DFT results

When tetragonal BeMgTe$_{2}$ (space group I-42d) is calculated with HSE06, the theoretical energy band gap is 2.86 eV.
When Na2Hg2O2(O2) (space group P-1) is calculated with HSE06, the theoretical energy band gap is 1.61 eV.
We ran r²SCAN on the (210) surface of ScMnAu4 (space group P4/mmm) and found that its specific surface energy is 1.31 J/m^2.
When InAlSn3N4 (space group Pc) is calculated with r2SCAN+rVV10, the volume per atom is 15.7 Å3/atom.
When YAl(BO3)2 (space group R-3) is calculated with r2SCAN+U, the theoretical minimum direct energy gap is 6.22 eV.
We ran r²SCAN on the (110) surface plane of tetragonal RuZn$_{3}$O$_{4}$ (space group I4/mmm) and found that its work function φ is 4.54 eV.
When SrTcO3 (space group Cmc21) is calculated with HSE06, the volume per atom is 12.6 Å3/atom.
When trigonal Cu$_{3}$LaO$_{6}$ (space group P-3m1) is calculated with r²SCAN, the total magnetic moment per atom is 0.00 Bohr magnetons per atom.
When rhombohedral Bi$_{2}$NiMnO$_{6}$ (bismuth nickel manganese oxide) (space group R3) is calculated with r2SCAN+U, the max. atomic moment is 2.75 Bohr magnetons, the magnetization is 0.49 T and the ferromagnetic stabilization energy relative to the lowest competing magnetic order is 18 meV per magnetic atom. When Bi2NiMnO6 (monoclinic double perovskite, C2) is measured, the saturation moment per atom is 0.41 μB (ceramic, 5 K, magnetic hysteresis loop).
When orthorhombic In$_{2}$PdSe$_{4}$ (space group Cmc2$_{1}$) is calculated with a learned potential, on a structure that the potential relaxed and DFT didn't, the V$_{MLIP}$ (MLIP-relaxed geometry, not DFT-relaxed) is 28.61 Å3/atom, the MLIP formation energy (MLIP-relaxed structure, no DFT relaxation) is -0.424 eV/atom and the ML-potential decomposition energy (negative if stable, structure relaxed by the potential and not by DFT) is 171 meV/atom.
We ran HSE06 on hexagonal Ba$_{3}$SiSe$_{5}$ (space group P6$_{3}$mc) and found that its theoretical minimum direct energy gap is 2.20 eV. In experiments on Ba3SiSe5 (orthorhombic, Pnma), the band gap is 2.58 eV.
We ran r²SCAN on tetragonal PtNi$_{8}$ (space group I4/mmm) and found that its enthalpy of formation is -0.03 eV/atom.